Ag5Pb3Zn8InAs12O48 in C2 by DFT (r2SCAN) -> volume 13.0 Å³ per atom